Crystal  Space group  Method  Bulk modulus B [GPa]
monoclinic Rb3Cr3TeS5  Cm  PBEsol  53
Ca5S4Se  C2/m  PBEsol  59
hexagonal ZrSiC2  P63mc  PET-OMAD-S+D3(BJ) (machine-learned potential)  168
rhombohedral K2LiYI6  R3  PBEsol  15
cubic MgCoSb  F-43m  PBEsol  99
trigonal GeSi3  P-3m1  PBEsol  88
monoclinic Sn4CdPbS2Te4  Cm  r2SCAN  17
monoclinic CuIn2Cl4  C2/m  rVV10  23